Calculated properties

gaseous GeMe2F2⁺, doublet, cation of: difluorodimethylgermane | ωB97X-D3(BJ) | F-Ge-F bond angle: 109 deg